Q: What does transition-state theory on r2SCAN+rVV10 give for the reaction (O)2Si(OEt)2* + H2O → (O)2Si(OH)(OEt)* + EtOH (co-reactant's ligand exchange; following O-H* + Si(OEt)4 → O-Si(OEt)3* + EtOH and then O-H* + O-Si(OEt)3* → (O)2Si(OEt)2* + EtOH; the grafted Si is bonded to two O of the surface) on amorphous SiO2 with 4.1 × 10¹⁴ OH groups/cm² (1.45 nm² cell) (remark: this method missed its lab check on barriers; one patch of a glass that a learned potential made)?
A: The log_10 k(300 °C) for barrier crossing by the adsorbed reactant (k in s⁻¹) is 1.4 and the log_10 k(400 °C) for barrier crossing by the adsorbed reactant (k in s⁻¹) is 2.6.